First-principles data

neutral H atom interacting with a neutral P atom in vacuum, head-on impact, CM-frame energies, lowest electronic state obtained by scalar-relativistic MP2 (remark: not checked against measurements) -> closest-approach distance at 1 eV 0.999 Å, closest-approach distance at 3 eV 0.936 Å, closest-approach distance at 10 eV 0.804 Å, closest-approach distance at 30 eV 0.629 Å, closest-approach distance at 100 eV 0.4017 Å, closest-approach distance at 300 eV 0.2281 Å
polar orthorhombic HfO₂ with Ti substituting for 12.5% of the cations, (001) epitaxial film, +2% biaxial strain, alloy modeled by one Hf₂₈Ti₄O₆₄ SQS by DFT-LDA (remark: not checked against measurements) -> calculated band gap (counting any defect levels) 2.94 eV
Si-terminated (210) surface of HfSi (indexed with b < c < a) with a layer of adsorbed H atoms, cell cross-section 1.07 nm^2 by rev-vdW-DF2 (remark: not checked against measurements) -> average formation energy per adsorbate at a coverage of 16.8 nm⁻², relative to gas-phase H₂ -0.12 eV, average formation energy per adsorbate at a coverage of 20.6 nm⁻², relative to gas-phase H₂ -0.06 eV
Si, substitutional Sn dopant paired with a H interstitial defect, spin-polarized, total moment 0 μB at charge state +1 and 1 μB at charge state 0, not the lowest-energy structure but a metastable one at charge state +1 by r2SCAN meta-GGA (remark: one charge is never the lowest (negative U); one charge would lose its carrier to a band) -> generalized coordinate change ΔQ, charge states +1/0 1.27 amu^½ Å, largest atomic displacement between the +1 and 0 charge states 0.10 Å
a free-standing (110) film of 2 cation layers cut from non-polar orthorhombic (Pbcn) ZrO2, indexed on a 5.0 × 5.6 × 5.2 Å cell, bare, held to its symmetry by r²SCAN+rVV10 (remark: not checked against measurements; the Pbcn crystal isn't quite a minimum; keeps its phase only while its symmetry is held) -> mean nearest-neighbor cation–anion distance in cation layer 1 from the surface (two-face average) 2.064 Å
a-Si₃N₄ with an areal density of 4.3 per nm² for NH₂ and 4.3 per nm² for NH, reaction Ru(dmbd)(CO)3 → RuC9H10O3(NH2)* (in which the surface's Si-N bond parts, with what it took from the surface in brackets; Ru(dmbd)(CO)3 = tricarbonyl(2,3-dimethylbutadiene)ruthenium) at a full inhibitor layer of acetylacetone (enol) (bound by Hacac + NH2* → C5H7O2* + NH3; 3.4 per nm²), less one molecule per cell,, simulation cell cross-section 1.16 nm² by rev-vdW-DF2//r²SCAN+rVV10 (remark: not checked against measurements; its edge-sharing tetrahedra may be unusually reactive; one patch of a glass that a learned potential made; the slab has a lower form) -> apparent activation energy relative to the separated reactants 1.06 eV, activation barrier relative to the adsorbed state 1.77 eV, change in transition-state energy due to the inhibitor (inhibited − uninhibited, most favorable site on each) 0.06 eV, reaction energy from the separated reactants to the adsorbed products 0.67 eV
gaseous Si(OMe)2(OtBu), name: (tert-butoxo)dimethoxosilicon by binary-encounter-Bethe (BEB) theory on Hartree-Fock orbitals with an ωB97M-V threshold (remark: not checked against measurements) -> peak electron-impact total ionization cross section (TICS) 22.7 Å², incident electron energy at maximum ionization cross section 82 eV
dissociative electron capture by gaseous CBrI₂ to give CI₂ + Br⁻ by B2GP-PLYP-D3(BJ)//ωB97X-D3(BJ) (remark: not checked against measurements) -> thermodynamic energy threshold E_thr at 0 K -0.72 eV
the gas-phase dissociative ionization e⁻ + EtCOOH → CH3CHC(O)OH⁺ + H + 2 e⁻, parent molecule: propionic acid by PBE0-D3(BJ)//ωB97X-D3(BJ) -> thermodynamic energy threshold E_thr at 0 K 12.28 eV
third intermediate in the aqueous cleavage of the In-P bond of In(OH)2(H2O)-PH2 (a cluster model of InP) by acetic acid, 3 further explicit waters, etchant at 1 mol/L, a path on which the metal first binds the new group; at this point: with the bond whole and a new group other than water on the metal by ωB97M-V/SMD//B3LYP-D4 -> bond order (Wiberg) of the In–P linkage to the departing fragment 0.45, IAO charge on the central In atom 1.45 e, IAO atomic charge on the departing P atom 0.20 e
one Ru atom on free-standing monolayer 1T-PtSe2 with two Se vacancies, one in each face and as close as they can be, at the transition state for passing through by r²SCAN+rVV10 -> ΔE_def(sheet) 1.26 eV
gaseous bis(bis(trimethylsilyl)amido)germanium (Ge(hmds)2), Si atom (bonded to N and 3 C; one of 4 alike), single molecule in vacuum by r²SCAN on r²SCAN+rVV10 geometries -> ground-state Bader charge of Si 2.87 e, Bader charge on core-ionised Si, counting the hole's positive charge 2.15 e
hcp Ru(0001) / 7.3 Cl atoms per nm² / CsCl-type NiAl(110) junction, bottom layer first, 13 lower to 7 upper surface cells, strain at most 1.1%, close-packed rows parallel by r2SCAN meta-GGA (remark: this method missed its lab check; an idealized interface; the parted faces rebuild; it has moments that may be an artifact; a lower structure may exist) -> W_sep at the weakest cut 1.04 J m-2
tris(N,N'-diisopropylformamidinato)yttrium adsorbed on α-cristobalite SiO2(101) with 4.9 single silanols per nm², coverage 0.61 per nm², intact by RPBE-D3//r²SCAN+rVV10 (remark: the same calculation in r2SCAN+rVV10 missed its lab check) -> adsorption energy E_ads (negative = exothermic) -1.09 eV
Nb substituting for Hf in a stack of monoclinic HfO₂(010) sandwiched between Mo(110) electrodes with 5.6 extra O atoms/nm², in the m-HfO₂ dielectric, 3.2 Å from the terminating plane of the electrode at interface 1, first shell of 7 O, density per area 9.4×10¹³ cm⁻² by r2SCAN meta-GGA (remark: one site in one model) -> Bader charge transfer from defect to electrode, in electrons gained by the electrode 0.30, d_min of the Nb atom (bond to O) 1.95 Å, Bader partial charge of Nb 2.80 e
clean Cu(111), MoO2Cl2 adsorbed on a full inhibitor layer of ethanol (bound by EtOH → C2H5O* + ½ H2; 4.7 per nm²), less one molecule per cell,, in-plane cell area 1.48 nm², pressure of the gas 10 Pa by transition-state theory on r²SCAN+rVV10 (remark: not checked against measurements; a better pose may have been missed; the inhibitors move aside, over an unknown barrier; with estimated vibrations) -> log10 θeq of the intact molecule at 400 °C, neglecting reactions -0.2
reactant complex of the gas-phase reaction Ru(cyclo[CHCHCHCHN])(EtCp) + Si(OH)(NH2)3 → Ru(cyclo[CHCHCHCHN])(OSi(NH2)3) + EtCpH, singlet; second reactant: a molecular model of a silanol on nitride; surface modeled: silicon nitride; EtCpH: 1-ethylcyclopentadiene by PBE0-D3(BJ)//ωB97X-D3(BJ) (remark: not checked against measurements) -> H_rel (298 K, separated reactants as zero) -41.1 kJ mol⁻¹
Si-terminated Mo₃Si(110) with an adlayer of I atoms, cell cross-section 1.35 nm^2 by RPBE//rev-vdW-DF2 (remark: not checked against measurements; lies above a mixture of thinner and denser layers in rev-vdW-DF2) -> average formation energy per adsorbate at a coverage of 2.2 nm⁻², relative to gas-phase I2 -1.02 eV, average formation energy per adsorbate at a coverage of 3.0 nm⁻², relative to gas-phase I2 -1.01 eV, average formation energy per adsorbate at a coverage of 3.7 nm⁻², relative to gas-phase I2 -1.00 eV
clean Mo(110), one impact of a neutral 5 eV F atom, perpendicular incidence, nominal impact point 0.1 Å from the topmost Mo, incidence axis 0.10 Å from Mo in the top layer and 1.47 Å from Mo 2.1 Å below that layer, Ts = 0 K, depth zero at the host's topmost atom and increasing into the bulk by r²SCAN molecular dynamics (remark: the total energy wasn't well conserved; one trajectory, not a mean) -> Ek(slab) after 75.1 fs 1.15 eV
amorphous phase of In-Ga-Zn-O with 2:1:3 cation stoichiometry, O atom (bonded to 1 In and 3 Zn; 3.98 Å from the defect) at an O vacancy holding two H (charge 0; as two H on metals; the missing O was bonded to 1 In and 2 Zn; nearest metals Zn at 2.2 Å, In at 2.2 Å, Zn at 2.4 Å, In at 2.9 Å and Zn at 3.2 Å) by HSE06 on r²SCAN geometries (remark: such values missed their lab check; a learned potential made the glass) -> ¹⁷O NMR quadrupolar coupling parameter C_Q 4.51 MHz
GaN (P63mc) with Se on 2.08% of the N sites (9.2×10²⁰ cm⁻³), periodic array of neutral dopants, at the undoped r2SCAN lattice, no spin-orbit coupling by HSE06 on r²SCAN geometries (remark: this method missed its lab check) -> calculated carrier-induced bandgap shift at matched electron density (undoped host, uniform neutralising background) -0.102 eV, optical bandgap increase of the undoped host with as many excess electrons in a homogeneous neutralizing background 1.250 eV, electron optical mass in the jellium-doped pure host at equal carrier density 0.399 m_e, intraband plasma frequency of the pure host at equal electron doping with a homogeneous neutralizing background 1.78 eV
amorphous SiO2 with one OH group to six Si (modelled as Si36O75H6), reaction Si-O + H2 → Si-H + H-O of one molecule with one Si-O bond, at one 1.63 Å bond picked for a low product, with the attacked Si bonded to 4 O, and the leaving O to 2 Si at an angle of 125° to the bond by r²SCAN+rVV10 (remark: not checked against measurements; the glass is a bond-switching model) -> initial-state energy (molecule next to the bond) referenced to the free gas and the bare glass 0.18 eV
NH₂ adsorbed on the (111) face of iridium with an existing adlayer of 3.1 acac/nm², 1.61 nm² cell, acac: acetylacetonate by RPBE//rev-vdW-DF2 (remark: the same calculation in rev-vdW-DF2 missed its lab check on clean surfaces; the layer rearranges into a lower form than its reference; the layer has a lower arrangement that the search missed; the search may have missed a lower arrangement of the layer; the clean surface's cell may differ in width) -> shift in adsorption energy vs. the clean surface (positive if weaker) 0.92 eV
C vacancy close to the SiO₂/4H-SiC interface, SiO₂ covering both polar faces of the 4H-SiC, 3.1 Å from interface 2 toward the 4H-SiC bulk, C face (0001̄) of 4H-SiC in contact with SiO₂, Si-coordinated site, CN = 4 by HSE06 hybrid DFT (remark: one site in one model; this method missed its lab check) -> -1/-2 CTL referenced to the VBM of amorphous SiO₂ 5.16 eV, separation between the amorphous SiO₂ conduction-band edge and the -1/-2 trap level, EC − Et 2.31 eV